First-principles data

Within r2SCAN+rVV10, N-doped 2H-MoTe<sub>2</sub> (P63/mmc) with 1.56% of Te sites substituted (4.1×10²⁰ cm⁻³) (bulk, neutral dopants in a periodic supercell, pristine r2SCAN+rVV10 lattice constants, 3m site symmetry) (remark: not checked against measurements) is found to have an avg. NN bond length at the N atom of 1.992 Å, a distance of N from the ideal lattice position of 1.01 Å, a mag. moment/dopant of 0.87 μB and an average bond length of the replaced host atom before doping of 2.722 Å.